Computed values

formula	space group	method	remark	result
BaGaSi	P-6m2	r2SCAN+rVV10	-	magnetic moment 0.0 μB/atom
YbGeTe2	Fd-3m	r2SCAN+rVV10	-	volume 29 Å³/atom
25% GaP-alloyed GaAs:Zn (N_Zn = 10^19.3 cm⁻³, T_growth = 1000 °C, anion share = 0.6)	-	VASP (PBEsol)	-	log10 of the holes per cm³ 19.30; log10 of the solubility per cm³ 21.16; supersaturation -0.761 eV
LaLuS3	Pnma	hybrid DFT (HSE06)	-	computed band gap 3.4 eV
delafossite silver cobaltite (01-12) surface	R-3m	HSE06, with the vacuum from r2SCAN+rVV10	-	ionisation energy by HSE06 6.22 eV; electron affinity by HSE06 3.48 eV
Cs2Pt3Ge2Si2	I222	r2SCAN+rVV10	-	magnetic moment 0.0 μB/atom
NaCl-type scandium monobismuthide (100) surface	-	r2SCAN+rVV10	-	surface energy 0.7 J/m2
GdPd	Cmcm	DFT (r2SCAN)	-	density 9.58 g/cm³; energy above competing phases -63 meV/atom; cohesive energy 4.91 eV/atom; states at Fermi level 0.66 per eV per atom
crystal of WS2 grown at anion share 0.1 and a temperature of 700 °C, with tantalum doping of 10^18.35 per cm³	-	HSE06 defect energies with mass action	in holes, at the solubility limit	log10 of the doping limit per cm³ 20.19
SrCu2Se2	Pnma	DFT (r2SCAN)	-	magnetic moment 0.0 μB/atom
La2ScIn	Fm-3m	DFT (PBE)	-	density 5.91 g/cm³; cohesive energy 3.90 eV/atom; states at Fermi level 1.65 per eV per atom
Ca2P2Se6	P2_1/c	r2SCAN+rVV10	-	formation energy -1.1 eV/atom
Gd2Cu3	I4/mmm	DFT (r2SCAN)	-	density 8.78 g/cm³; energy above competing phases 90 meV/atom; cohesive energy 4.05 eV/atom; states at Fermi level 0.57 per eV per atom
Si: silicon with 2 C added and 4 Si removed, in charge state −2, structure 059291	-	DFT (r2SCAN)	-	energy from the start -2.74 eV
ThPtSn	F-43m	r2SCAN+rVV10	-	volume 26 Å³/atom
MgO: MgO with 1 C and 2 O added, and 2 Mg removed, in charge state −2, structure 367bcf	-	our DFT code (PBEsol)	-	energy from the start -2.22 eV